Compound	Space group	System	Theory	Work function [eV]
(210)-oriented Hf2Sn surface	Pnma	-	DFT-r2SCAN	4.24
NiAs-type TiAs	P63/mmc	(20-21) surface	DFT-r2SCAN	3.87
(001)-oriented Hf2ZrNi2 surface	C2/m	spin polarization neglected	DFT-r2SCAN	3.92
(10-11)-oriented Bi3OTe3 surface	P6_3/m	-	r2SCAN+rVV10	3.86
(110)-oriented MgPt2Zn surface	I4/mmm	-	DFT-r2SCAN	4.09
(10-12)-oriented AlTaN2 surface	P6_3/mmc	-	DFT-r2SCAN	4.36
(112)-oriented Sc2Pt surface	Pnma	-	DFT-r2SCAN	3.53
half-Heusler MgAuSn	F-43m	(110) surface	DFT-r2SCAN	4.37
(100)-oriented CaNiGe3 surface	I4mm	spin polarization neglected	DFT-r2SCAN	4.04
(001)-oriented Cu2Co2Te5Se surface	Pmmn	-	DFT-r2SCAN	4.17
(001)-oriented Pd3Cu22Ag2Au9 surface	C2/m	-	DFT-r2SCAN	4.73
(112)-oriented TiNiSi-type MnCoGe surface	-	-	DFT-r2SCAN	4.49